Formula  System  Theory  Remark  Result
amorphous indium zinc oxide with an atomic In:Zn ratio of 5:1  In atom (bonded to 5 O; 3.83 Å from the defect) at an O vacancy (charge 0; the missing O was bonded to 1 In and 2 Zn; nearest metals Zn at 1.6 Å, Zn at 1.6 Å, In at 1.8 Å, In at 3.1 Å and In at 3.6 Å)  LAK on r2SCAN geometries  such values missed their lab check, which had only other elements; a learned potential made the glass; the sign means little, as η is near 1  quadrupole coupling C_Q of ¹¹⁵In 149 MHz
amorphous indium gallium oxide with an atomic In:Ga ratio of 2:1  In atom (bonded to 5 O; 2.78 Å from the defect) at interstitial H (charge -1; as H on metal; nearest metals Ga at 1.7 Å, In at 2.2 Å, In at 2.8 Å, Ga at 2.9 Å and Ga at 3.1 Å)  r²SCAN  such values missed their lab check, which had only other elements; a learned potential made the glass; the structure isn't a minimum in HSE06; usually not the lowest form at this charge; the sign means little, as η is near 1  quadrupole coupling C_Q of ¹¹⁵In 234 MHz; field-gradient asymmetry η 0.98
amorphous indium gallium zinc oxide with an atomic ratio of In:Ga:Zn = 2:1:1  In atom (bonded to 6 O; 2.88 Å from the defect) at interstitial H (charge +1; as a hydroxyl; nearest metals In at 2.5 Å, In at 2.5 Å, Ga at 2.5 Å, Ga at 2.5 Å and In at 2.9 Å)  HSE06 on r2SCAN geometries  such values missed their lab check, which had only other elements; a learned potential made the glass  quadrupole coupling C_Q of ¹¹⁵In 229 MHz
amorphous indium gallium zinc oxide with an atomic ratio of In:Ga:Zn = 10:1:1  In atom (bonded to 6 O; 3.49 Å from the defect) at an O vacancy holding two H (charge +2; as one H on metal and a hydroxyl; the missing O was bonded to 2 Ga and 1 Zn; nearest metals Ga at 1.8 Å, Zn at 1.9 Å, Ga at 2.8 Å, Ga at 3.2 Å and In at 3.5 Å)  LAK on r2SCAN geometries  such values missed their lab check, which had only other elements; a learned potential made the glass  quadrupole coupling C_Q of ¹¹⁵In -255 MHz
amorphous indium gallium zinc oxide with an atomic ratio of In:Ga:Zn = 3:1:1  In atom (bonded to 6 O; to 5 O without the defect; 3.12 Å from the defect) at an O vacancy holding two H (charge +2; as one H on metal and a hydroxyl; the missing O was bonded to 4 In; nearest metals In at 2.1 Å, In at 2.5 Å, In at 2.6 Å, In at 3.1 Å and In at 3.7 Å)  LAK on r2SCAN geometries  such values missed their lab check, which had only other elements; a learned potential made the glass  quadrupole coupling C_Q of ¹¹⁵In -268 MHz
melt-quenched amorphous InGaZnO4 (quench rate 3 K/ps)  In atom (bonded to 6 O; 3.51 Å from the defect) at an O vacancy with one H 3.4 Å away (charge -1; as H on metal; the missing O was bonded to 2 Ga and 2 Zn; the metals nearest to the vacant site are Zn at 1.3 Å, Zn at 1.6 Å, Ga at 2.3 Å, In at 2.8 Å and Ga at 3.2 Å)  r²SCAN  such values missed their lab check, which had only other elements; a learned potential made the glass; it may ionize in a larger cell; metals trap two of the electrons, and in HSE06 such forms are almost never as stable as charge +1  quadrupole coupling C_Q of ¹¹⁵In -226 MHz; field-gradient asymmetry η 0.72
amorphous indium gallium zinc oxide with an atomic ratio of In:Ga:Zn = 4:1:1  In atom (bonded to 5 O; 3.71 Å from the defect) at interstitial H (charge -1; as H on metal; nearest metals Zn at 1.6 Å, In at 1.9 Å, Ga at 2.8 Å, In at 2.9 Å and Ga at 3.0 Å)  LAK on r2SCAN geometries  such values missed their lab check, which had only other elements; a learned potential made the glass; usually not the lowest form at this charge; includes a lasting rearrangement of the glass  quadrupole coupling C_Q of ¹¹⁵In -259 MHz
amorphous indium gallium zinc oxide with an atomic ratio of In:Ga:Zn = 2:3:1  In atom (bonded to 5 O; 3.92 Å from the defect) at an O vacancy holding one H (charge -1; as H on metal; the missing O was bonded to 2 In, 1 Ga and 1 Zn; nearest metals In at 1.7 Å, Zn at 2.2 Å, Ga at 2.3 Å, In at 3.1 Å and Ga at 3.4 Å)  r²SCAN  such values missed their lab check, which had only other elements; a learned potential made the glass; it may ionize in a larger cell; metals trap two of the electrons, and in HSE06 such forms are almost never as stable as charge +1  quadrupole coupling C_Q of ¹¹⁵In 179 MHz; field-gradient asymmetry η 0.37